Simulation summary

Calculations on SiO2 (I41/amd) with MACE-MPA-0 (machine-learned potential) yield a relative energy E_rel (reference: C2/m structure) of 31.16 meV per atom.
Calculations on AgCuAl2S4 (I-42m) (+1.5% biaxial strain in the (001) plane) with SCAN yield a direction-averaged hole mass m_h (harmonic mean) of 0.736 m_0.
Calculations on Br₆CsRuTl (#216) with DFT (r2SCAN) yield a formation enthalpy of -1.06 eV per atom.
With rev-vdW-DF2, we obtain for As₂B₃Ga₃N₄ (#38) a volume of 14.1 Å³/atom.